Calculated properties

DD-PBE0 predicts that nitrogen substituting for oxygen in amorphous gallium zinc oxide with Ga:Zn = 1:2 (O site, pre-defect bonds 1.86/1.87 Å to Ga and 2.00 Å to Zn, EF = EC, vs. ½N2 and ½O2) (remark: a learned potential made the glass; not checked against measurements, and a related check on crystals missed; one site in one model) has a formation energy of the defect in the +1 charge state of 6.20 eV and a formation energy of the defect in the -1 charge state of 2.77 eV. r2SCAN ΔSCF on r2SCAN+rVV10 geometries gives a C atom (in C2H6N; bonded to 3 H and N; one of 2 alike) of the adsorbed product of the step Hf(NMe2)4 → Hf(NMe2)3* + NMe2* on clean (110) surface of InP (coverage 0.68 × 10¹⁴ cm⁻²) (remark: not checked against measurements; the product may have lower forms) a ΔEB(C 1s) vs. C bonded to 3 H and 1 N in Hf(NMe2)4(g) of -1.38 eV, an initial-state component of the C 1s XPS chemical shift with respect to C bonded to 3 H and N in gaseous tetrakis(dimethylamido)hafnium of 0.15 eV and a ΔBE_final-state(C 1s) vs. C bonded to 3 H and N in Hf(NMe2)4(g) of -1.53 eV. HSE06-D3(BJ)//r2SCAN+rVV10 with a CCSD(T) cluster correction gives the etch step (*O)2SiF2 + HF(g) + H2O(g) → (*O)SiF3 + *OH + H2O(g) (HF breaking the Si-O back bond, with H2O as the proton's relay) on amorphous SiO2 surface with 4.1 fluorine atoms per square nanometer (at the Si atom initially bonded to two F (1.56, 1.58 Å) and two O (1.60, 1.61 Å), 1.61 Å bond cleaved, 1.45 nm² surface cell) (remark: r2SCAN+rVV10 missed its lab check on barriers; one patch of a glass that a learned potential made; one site of one small amorphous model; the surface is metastable, as it has a lower form) an activation energy from the adsorbed state of 0.45 eV, a ΔETS vs. isolated reactants of -0.39 eV, a reverse activation energy relative to the adsorbed products of 0.45 eV and a ΔE_overall (maximum of later-state minus earlier-state energy, incl. desorption) of 0.54 eV. PBEsol predicts that the band of the O-H stretch of OH bonded to two Al (the higher in wavenumber of 2 such; one mode per cell) at the reacting site before the step O-H* + SiH3(NSi2H6) → O-SiH3* + disilazane on hydroxylated α-Al2O3(0001), with 15.3 bridging OH per nm² (1.4 nm² cell) (remark: not checked against measurements; rough, from few k-points) has an infrared intensity per cell, sum of the two in-plane polarizations of 5.1 km/mol.